DFT results

When MgZn5S4Te2 (Cm) (on the lattice of CdZn5S4Te2) is calculated with DFT-r2SCAN, the low-frequency dielectric constant is 9.3.

We ran evGW@r2SCAN on In₃GaAl₂Sb₆ (P4̄m2) and found that its theoretical Eg is 1.06 eV.

When B3N2Sb (P3m1) is calculated with DFT-PBEsol, the heat of formation is 0.04 eV atom⁻¹.

When Ti6Nb2CN (Fm-3m) is calculated with PET-OMat-S (machine-learned potential), the heat of formation is -0.51 eV atom⁻¹.

We ran OFR2 on Ag₂In₂Se₃S (Pm) ([010] axis strained uniaxially by +1%) and found that its volume is 26.8 Å^3/atom.

When InAlAsSb (Pmmn) is calculated with DFT-HSE06 (remark: doubtful: it includes the strain energy of another functional's geometry), the heat of formation is 0.01 eV atom⁻¹.

We ran DFT (LDA) on CaAu₂Si₂ (Fmmm) and found that its N(E) within ~0.4 eV of EF is 0.301 states/eV per atom.

We ran DFT-PBEsol on Cs₂MgPbTe₄ (I4̄2m) and found that its lowest zone-centre optic mode frequency (negative when imaginary) is 33.38 cm^-1.

When ZnO (P4₂/mnm) ([001] axis strained uniaxially by +0.8%) is calculated with DFT-HSE06, the theoretical Eg (direct) is 2.363 eV. In the lab, unstrained ZnO (wurtzite, P63mc) shows a band gap of 3.37 eV.

We ran r2SCAN+D3(BJ) on BaZrF6 (Cmme) (remark: without LO-TO splitting) and found that its ω_max(Γ) is 558 cm^-1.

We ran DFT-r2SCAN on Ti₃RePt₂ (P4/mmm) (remark: without LO-TO splitting) and found that its ω_max(Γ) is 311 cm^-1.

When NbAu5 (Cmmm) is calculated with DFT-PBEsol, the lowest zone-centre optic mode frequency (negative when imaginary) is 62.58 cm^-1.

We ran DFT-PBEsol on In₄Bi₃Sb (P4̄3m) and found that its G_VRH is 15.26 GPa, its VRH Young's modulus is 40.27 GPa, its max. Γ phonon freq. (computed cell) is 158.3 cm^-1, its enthalpy of mixing ΔH_mix from the F4̄3m end members InSb and InBi is 3.440 meV per atom, its Poisson's ratio (Hill) is 0.320 and its longitudinal wave velocity of the polycrystalline aggregate is 2.918 km s⁻¹.

We ran DFT-r2SCAN on BaMgRh₂N₂ (P4/mmm) (remark: without LO-TO splitting) and found that its ω_max(Γ) is 825 cm^-1.

When MgCdHg₃Se₅ (R3m) is calculated with DFT-r2SCAN, the volume is 28.7 Å^3/atom.

We ran DFT-PBEsol on Nb₂Rh₂BiSb (P4̄m2) and found that its N(E) within ~0.4 eV of EF is 1.038 states/eV per atom, its spin polarization near the Fermi level is 25.42 %, its max. Γ phonon freq. (computed cell) is 219.0 cm^-1, its maximum local spin moment is 0.827 μ_B and its enthalpy of mixing ΔH_mix from the F4̄3m end members NbRhSb and NbRhBi is -3.593 meV per atom.

We ran DFT-HSE06 on In₅Al₂As₄P₃ (R3m) and found that its theoretical Eg (direct) is 1.048 eV.

When Pb₃SnSeS₃ (Cm) is calculated with HISS, the volume is 26.8 Å^3/atom.

When RbKNaTiOF5 (Imm2) is calculated with DD-r2SCANH+SOC, the theoretical Eg is 9.41 eV.

When Ta₃TiV₂C₆ (P4mm) is calculated with r2SCAN+SOC, the N(E) within ~0.4 eV of EF is 0.433 states/eV per atom.

When IrNi5 (Cmmm) (-2.25% biaxial strain in the (010) plane) is calculated with DFT (LDA), the N(E) within ~0.2 eV of EF is 1.962 states/eV per atom, the spin polarization near the Fermi level is -13.53 % and the maximum local spin moment is 0.341 μ_B.

When KNa₂P (Pmmn) (+1.5% biaxial strain in (001), no Poisson relaxation) is calculated with DFT-r2SCAN, the elastic strain energy is 1.895 meV per atom and the mean in-plane stress σ∥ (positive = tensile) is 0.700 GPa.

When In₂SiO₅ (Cmcm) is calculated with PET-OMAD-S (machine-learned potential) (remark: without LO-TO splitting), the ω_max(Γ) is 868 cm^-1.

We ran PET-OMAD-S (machine-learned potential) on Ti3Ru2Au (P4/mmm) and found that its G_VRH is 67.87 GPa, its VRH Young's modulus is 180.6 GPa, its C11 is 299.4 GPa, its C12 is 107.8 GPa, its C13 is 141.2 GPa and its C33 is 227.1 GPa.

We ran G0W0+BSE on KBeBr₃ (Cmc2₁) and found that its refractive index at λ = 589 nm from the Bethe–Salpeter equation is 1.722.

When BeZnCdTe₃ (Cc) is calculated with AK13, the harmonic mean of the directional hole effective masses is 0.338 m0.

We ran HISS on La₂VNiO₆ (R3̄) (remark: not the ground state) and found that its maximum local spin moment is 1.753 μ_B.

When Sc₂Zr₂O₇ (Fd3̄m) is calculated with DFT-PBEsol, the heat of formation is -3.32 eV atom⁻¹.

We ran DFT-HSE06 on Y₃Sc₂InN₆ (Cmmm) and found that its theoretical Eg (direct) is 1.614 eV.

When YAlO3 (P3m1) is calculated with GAM, the Debye temperature from elastic wave velocities is 425.2 K.

When MgNiAl2 (Cmcm) is calculated with DFT-r2SCAN, the volume is 15.5 Å^3/atom.

We ran DFT-HSE06 on Cs₂RbAsF₆ (Fm3̄m) ([110] axis strained uniaxially by -0.8%) and found that its theoretical Eg (direct) is 5.842 eV, its elastic strain energy is 0.097 meV per atom and its axial stress under uniaxial loading (tensile positive) is -0.184 GPa.